Computed values

Formula  Case  Functional  Remark  Result
bare TiN(100)  Cl atom (bonded to Hf, and to Ti of the surface; one of 2 alike) of intact adsorbed HfCp2Cl2, coverage 0.86 per nm²  RPBE ΔSCF on r2SCAN+rVV10 geometries  its lab check passed, but had no case like this  EB(Cl 2p3/2) (EF = 0, calibrated to one experimental line) 199.46 eV
amorphous Ta2O5 with 4.7 OH per nm²  Cl atom (bonded to Ta of the surface) of reacted SiH2Cl2 (split into ClH2Si (on O) and Cl (on Ta)), coverage 0.79 per nm²  r2SCAN ΔSCF on r2SCAN+rVV10 geometries  its lab check passed, but had no case like this; one small patch, and a learned potential made the glass; the surface is metastable, as it has a lower form; other products may be lower  Cl 2p3/2 BE (vs. E_vac of the adsorbate-free surface, one-point calibration to experiment) 202.59 eV
clean, distorted cubic TaN(100) surface  Cl atom (bonded to B, and to Ta of the surface; one of 2 alike) of intact adsorbed BCl3, areal coverage of 0.65 per square nanometer  r2SCAN ΔSCF on r2SCAN+rVV10 geometries  its lab check passed, but had no case like this; the thin slab distorts; the surface is metastable, as it has a lower form; the slab is probably too thin, so it may be 0.4 eV off; a bond of the surface opens  EB(Cl 2p3/2) (EF = 0, calibrated to one experimental line) 200.43 eV
Pt(111) (clean surface)  Cl atom (bonded to 3 Pt of the surface) of reacted Si2Cl6 (split into Cl3Si (on Pt), Cl2Si (on Pt) and Cl (on Pt)), areal coverage of 0.94 per square nanometer  RPBE ΔSCF on r2SCAN+rVV10 geometries  its lab check passed, but had no case like this; other products may be lower  EB(Cl 2p3/2) (EF = 0, calibrated to one experimental line) 198.41 eV
Al(111) (clean surface)  Cl atom (in Cl3Si; bonded to Si; one of 3 alike) of the adsorbed product of the step SiCl4 → SiCl3* + Cl*, areal coverage of 0.91 per square nanometer  PBEsol ΔSCF on r2SCAN+rVV10 geometries  its lab check passed, but had no case like this; the product may have lower forms  EB(Cl 2p3/2) (EF = 0, calibrated to one experimental line) 199.26 eV
Ti(0001) (clean surface)  Cl atom (bonded to 3 Ti of the surface) of the adsorbed product of the step MoCl5 → MoCl4* + Cl*, areal coverage of 0.84 per square nanometer  r2SCAN ΔSCF on r2SCAN+rVV10 geometries  its lab check passed, but had no case like this; the product may have lower forms  EB(Cl 2p3/2) (EF = 0, calibrated to one experimental line) 199.65 eV
Cu(111) (clean surface)  Cl atom (in a molecule with no bond to the surface; bonded to Si; one of 3 alike) of intact adsorbed Si(nPr)Cl3, areal coverage of 1.14 per square nanometer  r2SCAN ΔSCF on r2SCAN+rVV10 geometries  its lab check passed, but had no case like this; at best metastable, as a reacted form is lower  EB(Cl 2p3/2) (EF = 0, calibrated to one experimental line) 200.27 eV
(111)-oriented bixbyite Y2O3 with a bare surface  Cl atom (bonded to Mo, and to Y of the surface; Cl-Mo 2.67 Å, Cl-surface Y 2.77 Å) of intact adsorbed MoO2Cl2, areal coverage of 0.52 per square nanometer  r2SCAN ΔSCF on r2SCAN+rVV10 geometries  its lab check passed, but had no case like this; partly dissociated, with a bond stretched by over 18%; at best metastable, as a reacted form is lower  Cl 2p3/2 BE (vs. E_vac of the adsorbate-free surface, one-point calibration to experiment) 203.44 eV